Cs3La2PuSe6 [C2/m] by r2SCAN+rVV10 -> DOS effective mass md* of the conduction band 13 m₀, CB effective density of states at room temperature 1.2e+21 cm⁻³, energy separation to the next conduction band of the same spin 0.00 eV, opposite-spin CB edge relative to the overall CB minimum 0.50 eV, valence band DOS mass 16 m₀, effective density of states for holes at room temperature 1.6e+21 cm⁻³
tetragonal BaBi2Sb [P4/mmm] by r2SCAN+rVV10 -> free-carrier plasma energy without interband screening 6.38 eV, lowest unscreened intraband plasma energy over electric-field directions 6.26 eV, ħω of the lowest plasmon 11.13 eV, localized surface plasmon resonance quality factor −ε1/ε2 at 633 nm 1.3, absorptance averaged over the solar spectrum in the opaque limit 24 %, fraction of daylight transmitted by a 10-nm-thick film 30 %
monoclinic C16H6CoN10 [P2_1/c] by r2SCAN+rVV10 -> C46 -4.0 GPa
tetragonal Ca2MgPd5Zn2 [P4/mbm] by r²SCAN -> volume-normalized absorption cross section of a small nanosphere in water (400–700 nm) 25 μm²/μm³, volume-normalized absorption cross section of a small nanosphere in water (700–1350 nm) 5.1 μm²/μm³
monoclinic Tl2BaThSe4 [P2/m] by r2SCAN+rVV10 -> electron effective mass along b 0.64 m₀, electron mass 4° off the [101] direction 0.72 m₀, electron mass 4° off the [10−1] direction 6.6 m₀
Sc6MgZr [P4/mmm] by r²SCAN -> Bader volume averaged over Sc sites 20.2 Å³, Bader volume averaged over Mg sites 28.7 Å³, Bader volume averaged over Zr sites 45.9 Å³
monoclinic Li2YMnSe4 [P2/m] by r²SCAN -> Y-site Vzz -1.23 ×10²¹ V/m², quadrupole asymmetry parameter for yttrium 0.52, Mn-site Vzz 0.47 ×10²¹ V/m², quadrupole asymmetry parameter for manganese 0.25, Mn quadrupolar coupling magnitude 3.73 MHz, highest ν_NQR(Mn) 1.11 MHz
Heusler Ru2TiAl [Fm-3m] by r²SCAN -> bulk modulus 226 GPa
tetragonal Ra2CaCu2HgO6 [P4/mmm] by r²SCAN -> effective mass of conduction electrons within the a–b plane 0.58 m₀, electron effective mass along c 48 m₀
rhombohedral CsBiSe2 [R-3m] by r2SCAN+rVV10 -> calculated electronic band gap 1.38 eV
tetragonal La2VIr3Ge4 [P-4m2] by r²SCAN -> bulk modulus 142 GPa
tetragonal NbPd5As [P4/mmm] by r²SCAN -> bulk modulus 172 GPa
orthorhombic TiNb14Mo [Cmmm] by r²SCAN -> N_3d(EF) of Ti in states/(eV·Ti atom) 1.73, N_4d(EF) of Nb in states/(eV·Nb atom) 1.09, N_4d(EF) of Mo in states/(eV·Mo atom) 0.62
monoclinic FrAg(NO3)2 [C2/m] by r²SCAN -> shortest N–O distance 1.24 angstrom, shortest Ag–O distance 2.28 angstrom, shortest Fr–O distance 3.19 angstrom
hexagonal TaCoAs [P-62m] by r²SCAN -> resistivity × MFP, worst axis 25.0 ×10⁻¹⁶ Ω m²
monoclinic RbPuSn2F8 [P2/m] by r2SCAN+rVV10 -> in-plane electron mass 23 m₀, DOS effective mass md* of the conduction band 10 m₀, CB effective density of states at room temperature 8.3e+20 cm⁻³, energy separation to the next conduction band of the same spin 0.30 eV, opposite-spin CB edge relative to the overall CB minimum 0.57 eV, valence band DOS mass 22 m₀